DFT results

According to r2SCAN+D3(BJ), C₈H₁₆N₂O₈S₂ (space group P1̄, #2) (-1.5% uniaxial strain along [001], other dimensions held) (remark: doubtful) has an average electron effective mass of 4.03 m0.
At the r2SCAN+D3(BJ) level, PbZnTe₂ (space group R3m, #160) (remark: doubtful) shows an average electron effective mass of 0.34 m0.
At the r²SCAN level, MgCuCl₃ (space group R3̄, #148) (remark: doubtful: it relaxed to a cell whose proportions differ from the given one's by over 8%) shows an average electron effective mass of 0.45 m0.
At the GGA-PBEsol level, BaCaRuInO₆ (space group F4̄3m, #216) (remark: not the ground state; doubtful: the gap is so narrow that the bands may be inverted) shows an average electron effective mass of 1.46 m0.